Simulation summary

When Ba2IrAl (R3m) is calculated with rev-vdW-DF2, the calculated band gap is 0.00 eV.
When monoclinic Mo$_3$Nb$_7$ (C2/m) (same cell size and shape as Ta$_3$Nb$_7$) is calculated with HISS, the calculated band gap is 0.00 eV.
We ran MS0 on triclinic C$_{10}$H$_6$Se$_2$ (P-1) (0.5 GPa) and found that its calculated band gap is 2.53 eV.
We ran WC on K3SeO4F (I4/mcm) and found that its calculated band gap is 4.13 eV.
We ran HSE06 on tetragonal Sc$_2$CoAl$_4$Ge$_2$ (I4/mmm) (-3.6% (100) biaxial strain, out-of-plane dimension fixed) and found that its calculated band gap is 0.00 eV.
When monoclinic YbIn$_2$O$_4$ (C2/m) is calculated with PBEsol (remark: doubtful: it relaxed to a cell whose proportions differ from the given one's by over 8%; 4f levels left out), the calculated band gap is 0.55 eV.
When BaMgSn2O6 (R3) is calculated with HSE06, the calculated band gap is 3.70 eV.
We ran HSEsol on orthorhombic TiTaCr (Imma) and found that its calculated band gap is 0.00 eV.